| Formula | Space group | Functional | Static k value |
|---|---|---|---|
| Ba1 Ca1 Sb2 Zn1 | Cmc2<sub>1</sub>, no. 36 | r2SCAN and r2SCAN+rVV10 | 18.3 |